According to DFT-PBEsol, Mg3Zn5S8 (Pm) has a volume of 20.5 Å³/atom.